Simulation summary

Formula; System; Method; Remark; Result
alpha-cristobalite SiO₂ (101) surface carrying 4.9 × 10¹⁴ single silanols/cm²; "band of the bend of CH bonded to two C and Hf (mixed with the C-C stretch of CH bonded to two C and Hf; the 2nd highest in wavenumber of 5 such; 2 modes per cell) at the reacting site before the step O-Hf(C5H5)(OH)2* + H2O → O-Hf(OH)3* + CpH (earlier: HfCp(NMe2)3 binds at O-H and loses NMe2 as HNMe2, then H2O replaces the grafted group's NMe2 with OH, releasing HNMe2 (twice)), A_cell = 1.6 nm²"; DFT-PBEsol; "not checked against measurements; rough, from few k-points"; infrared intensity (per cell, summed over both in-plane directions) 2.8 km/mol
adsorbate-free Si(100) with tilted dimers in a p(2×2) arrangement; "band of the antisymmetric C-H stretch of CH3 bonded to N (mixed with the antisymmetric C-H stretch of CH3 bonded to C; the higher in wavenumber of 2 such; 6 modes per cell) at the reacting site after the step Hf(NEtMe)4 → Hf(NEtMe)3* + NEtMe*, A_cell = 1.2 nm²"; r2SCAN+rVV10; "not checked against measurements; the product may have lower forms"; infrared intensity (per cell, field normal to the surface) 12 km/mol
OH-terminated amorphous InGaZnO₄ (6.9 OH nm⁻²); "band of the Si-Cl stretch of Cl bonded to Si (mixed with the Si-Si stretch of Si bonded to three Cl and Si; the higher in wavenumber of 2 such; one mode per cell) at the reacting site after the step O-Si(SiCl3)Cl2* + H2O → O-Si(SiCl3)Cl(OH)* + HCl (earlier: Si2Cl6 binds at O-H and loses Cl as HCl; SiCl3 = trichlorosilyl), A_cell = 1.2 nm²"; r2SCAN+rVV10; "not checked against measurements; one small patch, and a learned potential made the glass; the product may have lower forms"; infrared intensity (per cell, field normal to the surface) 9.0 km/mol